Calculated properties

In2Al3Sb5 (Imm2) by rev-vdW-DF2 => harmonic mean of the directional hole effective masses 0.284 m_0
CsCl-type OsAl, (110) face, 10.6 Å thick by DFT (LDA) => work function Φ 5.18 eV
W2MoSe2Te4 (P-6m2), neutral antisite Mo on the W sublattice (MoW), 36 atoms per supercell by hybrid DFT (HSE06) => calculated largest gap near EF 0.386 eV, calculated energy of the lowest unoccupied state relative to the highest occupied state 0.386 eV
Pd3Te2Se2 (Cm) by SG4 (remark: doubtful: it includes the strain energy of another functional's geometry) => E_f -0.33 eV/atom
Ag2CrBr6 (R-3), 2D sheet, number of layers: 2 by r2SCAN+rVV10 => cleaving energy 0.24 J/m^2
spinel LiCo2O4, neutral antisite Li on the Co sublattice (LiCo), 28 atoms per supercell by DFT (r2SCAN) => average nearest-neighbor outward relaxation at the defect site 0.139 Å, maximum host-atom displacement 0.209 Å
Li5NBr2 (Immm), Te substituting for Br, 1 in 8 by DFT (r2SCAN) => total magnetic moment per cell 1 μB, maximum local spin moment 0.246 μB
PbSn5Te6 (C2/m), (010) surface, 20.1 Å film by SCAN+rVV10 (remark: doubtful: the gap is so narrow that the bands may be crossed or inverted) => calculated Eg 0.14 eV
Ni3AgSn2Sb (Cm), (010) face, 6.2 Å thick by MACE-MPA-0 (machine-learned potential) => γ_surf 0.84 J/m^2
Nb11W5 (Pm-3m), neutral C interstitial, 32-atom cell by optB88-vdW => density of states within about 0.4 eV of the Fermi energy 0.878 states/eV per atom
Cs2CdAsH (P21/m), (100) surface, 14.5 Å film by DFT (PBEsol) => CBM depth below vacuum 0.88 eV
CuGa3As2Se2 (P-4m2) by hybrid DFT (HSE06) => calculated largest gap near EF 0.958 eV, calculated energy of the lowest unoccupied state relative to the highest occupied state 0.958 eV
Tl4InBr5 (I4/m), (110) surface, 7.3 Å film by PET-MAD-S 1.6 (machine-learned potential) => γ_surf 0.13 J/m^2
ZrVO4F (C2/m), neutral F vacancy, 28-atom cell by hybrid DFT (HSE06) => calculated largest gap near EF 3.259 eV, calculated energy of the lowest unoccupied state relative to the highest occupied state 0.336 eV, total magnetic moment per cell 1 μB, maximum local spin moment 0.380 μB
Co2PtNi2Al3 (Cmmm) by DFT (r2SCAN) => lattice parameter along the a axis 8.194 Å, b 8.238 Å, c-axis lattice parameter 2.819 Å
Sr3Ca3Ga4P8 (C2) by hybrid DFT (HSE06) => mean interatomic distance between strontium and its 6 nearest neighbouring atoms 3.098 Å, mean interatomic distance between calcium and its 6 nearest neighbouring atoms 3.057 Å